Calculated properties

According to DFT-HSE06, S on O's site in beta-Ga2O3 in C2/m (threefold (two octahedral Ga neighbors) O site, charge +2, S relaxed off the site) has a d(S–Ga) for the 3rd closest Ga neighboring S or its starting site of 2.68 Å and a radial force constant for the 3rd shortest S–Ga contact (counting Ga atoms neighbouring S or its unrelaxed site) of 1.8 eV/Å².